Computed values

1. MoSb2Se (P21/c): DFT-r2SCAN volume per atom 25.4 Å³/atom